Computed values

crystal, case, functional, remark, result
gaseous Fe(CO)3(NCMe), name: (acetonitrile)tricarbonyliron, B2GP-PLYP-D3(BJ)//ωB97X-D3(BJ), "not checked against measurements; the double hybrid and the other functionals disagree; spin-contaminated; this method's vertical and adiabatic electronic energies are in an impossible order, so at least one is poor", VDE (rearranged anion) 0.74 eV
gaseous Cr(CO)5(NCMe), name: (acetonitrile)pentacarbonylchromium, r²SCAN-D4//ωB97X-D3(BJ), not checked against measurements, VDE (anion optimizes to a loose complex of fragments) 3.00 eV